Simulation summary

When the (10-11) O₆Ru₂Sr surface (space group P-31m) (on: cation) is calculated with r²SCAN, the H₂O adsorption energy (ΔE_ads) at a cationic metal or metalloid center is -0.97 eV, the NH₃ adsorption energy (ΔE_ads) at a cationic metal or metalloid center is -0.90 eV and the adsorption energy difference (H₂O minus NH₃) at a metal or metalloid cation site is -0.07 eV.